Simulation summary

compound  case  functional  remark  result
aqueous cleavage of the In-O bond of In(OH)2(H2O)-OSn(OH)3 (a cluster model of an oxide of In, Ga, Zn or Sn, such as IGZO or ITO) by HF2⁻  3 further explicit waters, etchant at 1 mol/L, a path on which the metal first binds the new group  ωB97M-V/SMD//B3LYP-D4  this method missed its lab check; in ωB97M-V/SMD it lies below a neighboring minimum, so is no barrier from that side; includes the metal's uptake of water; the metal may hold too few waters; forms with a further bridge, which can be much lower, were left out  Gibbs energy of the third transition state relative to the separated reactants (In-O breaks, 25 °C) -78.0 kJ/mol
Si–N scission reaction between F⁻ and a water-solvated silicon nitride cluster (Si(NH<sub>2</sub>)(OH)<sub>2</sub>-NH<sub>2</sub>)  3 further explicit waters, etchant at 1 mol/L, associative path  r²SCAN-D4/SMD//B3LYP-D4  this method missed its lab check; in ωB97M-V/SMD it lies below a neighboring minimum, so is no barrier from that side  Gibbs energy of the third transition state relative to the separated reactants (H transfer, 25 °C) 16.3 kJ/mol
the aqueous cleavage of the Si-Si bond of SiH(GeH3)(SiH3)-SiH3 (a cluster model of SiGe) by OH⁻  3 further explicit waters, etchant at 1 mol/L, associative path  PBE0-D3(BJ)/SMD//B3LYP-D4  this method missed its lab check; in ωB97M-V/SMD it lies below a neighboring minimum, so is no barrier from that side  Gibbs energy of the third transition state relative to the separated reactants (H transfer, 25 °C) 49.2 kJ/mol
reaction GeH(GeH<sub>3</sub>)F-GeH<sub>3</sub> + H2O (Ge-Ge cleavage, aqueous, Ge cluster model)  3 further explicit waters, in pure water, associative path  PBE0-D3(BJ)/SMD//B3LYP-D4  this method missed its lab check; in ωB97M-V/SMD it lies below a neighboring minimum, so is no barrier from that side  Gibbs energy of the third transition state relative to the separated reactants (H transfer, 25 °C) 127.5 kJ/mol
the aqueous cleavage of the Si-N bond of Si(NHSiH3)2(OH)-NHSiH3 (a cluster model of silicon nitride) by H2SO4  3 further explicit waters, etchant at 1 mol/L, its parts already together, associative path  PBE0-D3(BJ)/SMD//B3LYP-D4  this method missed its lab check  Gibbs energy of the third transition state relative to the separated reactants (Si-N breaks, 25 °C) 14.4 kJ/mol; Gibbs energy of the product complex relative to the separated reactants (25 °C) -41.6 kJ/mol
aqueous cleavage of the Si-O bond of Si(OPO(OH)2)(OSiH3)2-OSiH3 (a cluster model of SiO2) by water (helped by H3PO4)  3 further explicit waters, etchant at 1 mol/L, associative path  LC-ωPBE-D3(BJ)/SMD//B3LYP-D4  this method missed its lab check; in ωB97M-V/SMD it lies below a neighboring minimum, so is no barrier from that side  Gibbs energy of the third transition state relative to the separated reactants (Si-O breaks, 25 °C) 30.9 kJ/mol
reaction in which HF<sub>2</sub>⁻, accompanied by NH<sub>4</sub>⁺, splits the Si–N bond of the silicon nitride model fragment Si(OH)<sub>3</sub>-NHSiH<sub>3</sub> in an aqueous medium  3 further explicit waters, etchant at 1 mol/L, its parts already together, associative path  ωB97M-V/SMD//B3LYP-D4  this method missed its lab check; in ωB97M-V/SMD it lies below a neighboring minimum, so is no barrier from that side  Gibbs energy of the third transition state relative to the separated reactants (Si-N breaks, 25 °C) -4.7 kJ/mol
combined attack of HF and H<sub>3</sub>O⁺ on a SiF<sub>3</sub>-OSi(OH)F<sub>2</sub> cluster representing SiO<sub>2</sub> with Si–O bond rupture in aqueous medium  3 further explicit waters, etchant at 1 mol/L, its parts already together, associative path  PBE0-D3(BJ)/SMD//B3LYP-D4  this method missed its lab check; in ωB97M-V/SMD it lies below a neighboring minimum, so is no barrier from that side  Gibbs energy of the third transition state relative to the separated reactants (H transfer, 25 °C) 34.7 kJ/mol; Gibbs energy of the fourth transition state relative to the separated reactants (Si-O breaks, 25 °C) 42.5 kJ/mol